Computed values

With PBEsol, we obtain for a neutral vacancy on the C sublattice (next to 3 Nb and 3 Ta) in NbTaTi2C2 (P3m1) (calculated in a cell of 48 atoms) a density of electronic states g(E) within roughly 0.4 eV on either side of the Fermi level of 0.755 states/eV per atom.